Q: What does r2SCAN with HSE06 band edges + a polaron self-interaction correction give for Nb on the Si site (Nb_Si) in 3C-SiC (space group #216) (growth conditions chosen to minimise the dopant's formation energy, chemical potentials of -1.28 eV (Nb) and -0.59 eV (Si) referenced to the elements) (remark: not checked against measurements)?
A: The formation energy with Fermi level at valence band top (charge 0) is 3.83 eV.

Q: What does r2SCAN with HSE06 band edges + a polaron self-interaction correction give for Be on Ga's site in ZnInGaO4 (space group R3m) (in the growth that favours it most, with chemical potentials relative to the elements of -4.85 eV for Be and -3.76 eV for Ga) (remark: not checked against measurements)?
A: The formation energy with Fermi level at valence band top (charge 0) is 1.95 eV.

Q: What does r2SCAN+rVV10 with HSE06 band edges give for Al at an interstitial site (Alᵢ) in GeAsSe (space group #52) (growth conditions chosen to minimise the dopant's formation energy, Al chemical potential -1.73 eV referenced to the element) (remark: a lower state may be missing; an unsure finite-size correction; not checked against measurements)?
A: The formation energy with Fermi level at valence band top (charge +3) is -0.14 eV.

Q: What does r2SCAN with HSE06 band edges give for Sb on the Al site (Sb_Al) in ordered Sc₀.₁₂₅Al₀.₈₇₅N (space group #8) (ordered alloy, substitution at a 2a site surrounded by 4 nitrogen atoms on average 1.91 Å away, grown to best favour this substitution, with antimony and aluminum chemical potentials of 0 and -2.23 eV referenced to the pure elements) (remark: the host itself is unstable; the chemical potentials are unsure; an unsure finite-size correction; not checked against measurements)?
A: The formation energy with Fermi level at valence band top (charge -4) is 24.11 eV.